Simulation summary

## gas-phase reaction HfI → Hf + I
PBE0-D3(BJ) results
remark: spin-orbit coupling is treated only roughly
interatomic distance from hafnium to the iodine atom of the leaving ligand in the reactant: 2.677 Å
total Mayer-Wiberg bond order to the leaving ligand: 1.26
relaxed stretching force constant of the bond being broken: 155 N/m
net Bader charge on the leaving group in the reactant: -0.57 e
vertical electronic dissociation energy (unrelaxed fragments): 353 kJ mol⁻¹